r²SCAN on HSE06 geometries run on diamond cubic silicon, Ti in an interstitial position, charge 0, spin 1, about C3v symmetry, nucleus: Ti with 10 Si at 2.43 to 2.78 Å, part of the defect and with the most spin (remark: transition-metal guests' couplings missed their lab check; the ground state is unsure; much of the isotropic part may be the PAW potential's error; the orbital term is left out, and may be large; in a test radical the isotropic part was over 25% off the all-electron value) finished: A_iso(⁴⁷Ti) = -2.24 MHz
HSE06 hybrid DFT run on tetragonal strontium titanate [I4/mcm], substitutional Ni on the Ti site, charge -1, spin 1/2, about C1 symmetry, nucleus: Ti with 6 O at 1.84 to 2.04 Å, 3.88 Å from the atom with the most spin, mean of 2 alike (remark: hardly checked against measurements for such a metal; some of the distortion may be the host's own) finished: A_iso(⁴⁷Ti) = -6.87 MHz, dipolar hyperfine constant T for ⁴⁷Ti (A∥ = a_iso + 2T) = -0.94 MHz
DD-PBE0 on HSE06 geometries run on bixbyite In2O3 [Ia-3], N on O's site next to Ti on In's site, charge +3, spin 1/2, on the In site with 6 O at a mean 2.19 Å, about C1 symmetry, nucleus: Ti with 5 O at 1.94 to 2.00 Å and 1 N at 1.97 Å, part of the defect, 1.97 Å from the atom with the most spin (remark: transition-metal guests' couplings missed their lab check) finished: A_iso(⁴⁷Ti) = 3.46 MHz, dipolar hyperfine constant T for ⁴⁷Ti (A∥ = a_iso + 2T) = 0.36 MHz
HSE06 hybrid DFT run on baddeleyite (zirconia), defect pair of substitutional Ti on the Zr site and a vacant O site, charge 0, spin 1, on the O site with 3 Zr at a mean 2.09 Å, about C1 symmetry, nucleus: Ti with 6 O at 2.04 to 2.28 Å, part of the defect and with the most spin (remark: transition-metal guests' couplings missed their lab check; much of the isotropic part may be the PAW potential's error; the orbital term is left out, and may be large) finished: A_iso(⁴⁷Ti) = 13.7 MHz